Computed values

At the SCAN+rVV10 level, Mo_Nb (site 3 of 5) in Nb14VSn (space group P4/mmm) (1 in 28) shows an average DOS within approximately ±0.4 eV of the Fermi level of 1.072 states/eV per atom.
According to r²SCAN, neutral V_Ni (3-fold site) in Fe3Ni20B6 (space group Fm-3m) (29-atom cell) has an average DOS within approximately ±0.4 eV of the Fermi level of 0.709 states/eV per atom, a DOS spin polarization near EF of -36.35 %, a total spin moment per cell of 14.27 Bohr magnetons and a maximum site-projected spin moment of 3.489 Bohr magnetons.
At the LDA level, neutral Zn_Rh (next to 4 Rh, 4 W and 4 Zn) in W2Rh3Zn (space group P4/mmm) (24-atom cell) shows an average DOS within approximately ±0.4 eV of the Fermi level of 0.516 states/eV per atom.
According to HSE12s, Nb2Mo2S5Se3 (space group P1) has an average DOS within approximately ±0.4 eV of the Fermi level of 0.400 states/eV per atom.
At the HSE06 level, a neutral Ti-on-Al antisite in Ti2TaRu4Al (space group R3m) (32-atom cell) shows an average DOS within approximately ±0.4 eV of the Fermi level of 0.117 states/eV per atom.
At the HSE06 level, Mg substituting for Sc (site 2 of 2) in Sc4ZrPd5 (space group P4/mmm) (5% Mg) shows an average DOS within approximately ±0.4 eV of the Fermi level of 0.592 states/eV per atom.
According to r²SCAN, MnFeAs (space group P-62m) has an average DOS within approximately ±0.4 eV of the Fermi level of 0.410 states/eV per atom, a DOS spin polarization near EF of 14.35 % and a maximum site-projected spin moment of 3.502 Bohr magnetons. Measurements on MnFeAs (tetragonal, P4/nmm) find an ordered moment of 3.6 μB (for Mn, 290 K).
At the vdW-DF2 level, Zr2RuPt3Si4 (space group P-4m2) shows an average DOS within approximately ±0.4 eV of the Fermi level of 0.341 states/eV per atom.
According to SOGGA, Pt_Al (site 2 of 2) in Al4Zr2C5 (space group R-3m) (25% Pt) has an average DOS within approximately ±0.4 eV of the Fermi level of 0.175 states/eV per atom.
According to vdW-DF3-opt2, Ta2CN (space group P-3m1) has an average DOS within approximately ±0.4 eV of the Fermi level of 0.452 states/eV per atom.
At the HSE06 level, Mg2RhAl4Ge2 (space group C2/m) shows an average DOS within approximately ±0.4 eV of the Fermi level of 0.177 states/eV per atom.
According to PBEsol, Si substituting for Ga in Ca5GaGe2 (space group I4/mcm) (1 in 4) (remark: doubtful: the average over energy may be far from the value at the Fermi level itself, and can even change the other way) has an average DOS within approximately ±0.4 eV of the Fermi level of 0.601 states/eV per atom.
According to LDA, CsCuAs (space group C2/m) has an average DOS within approximately ±0.4 eV of the Fermi level of 0.636 states/eV per atom.
According to PBEsol, C_O (3-fold site) in PdAgO3 (space group Cmmm) (1 in 18) has an average DOS within approximately ±0.4 eV of the Fermi level of 0.356 states/eV per atom.
At the HSE06 level, neutral Ni_Ag in Ni2AgAl3 (space group P4/mmm) (24-atom cell) shows an average DOS within approximately ±0.4 eV of the Fermi level of 0.280 states/eV per atom.
At the AM05 level, a neutral Sc-on-Zn antisite in ScCuZnAl (space group F-43m) (32-atom cell) shows an average DOS within approximately ±0.4 eV of the Fermi level of 0.399 states/eV per atom.
According to PBEsol, N_O (site 4 of 4) in Ba2V5O9 (space group P4/mmm) (1 in 18) has an average DOS within approximately ±0.4 eV of the Fermi level of 0.379 states/eV per atom.
According to HSEsol, CaCu4P2 (space group R-3m) has an average DOS within approximately ±0.4 eV of the Fermi level of 0.114 states/eV per atom.
At the MS-PBEl level, Ti-site vanadium in MAX-phase Ti2GaC (1 in 16) shows an average DOS within approximately ±0.4 eV of the Fermi level of 0.358 states/eV per atom.
According to vdW-DF-C09, Te_Se (site 2 of 2) in La4IrSe2S (space group P2/m) (1 in 8) has an average DOS within approximately ±0.4 eV of the Fermi level of 0.693 states/eV per atom.
At the LDA level, Ti7RhAl4C4 (space group P-3m1) (middle pair) shows an average DOS within approximately ±0.4 eV of the Fermi level of 0.483 states/eV per atom.
At the OFR2 level, Zr6Ti10PN15 (space group C222) shows an average DOS within approximately ±0.4 eV of the Fermi level of 0.430 states/eV per atom.
At the r2SCAN+rVV10 level, SrYNi2Ge4 (space group C2) shows an average DOS within approximately ±0.4 eV of the Fermi level of 0.390 states/eV per atom.
At the HSE06 level, neutral Vac_V (site 1 of 2) in TaNb3V2C3 (space group P3m1) (36-atom cell) shows an average DOS within approximately ±0.4 eV of the Fermi level of 0.331 states/eV per atom.